Compound; Symmetry; Case; Method; Result
hexagonal Ca3PdIn3Sn2; P-62m; (10-10) surface, 19.6 Å film; r2SCAN+D3(BJ)-ATM; surface energy σ 0.93 J m-2
hexagonal Pb6SeS5; P-62m; -; HSE06 hybrid DFT; me* 0.08 m0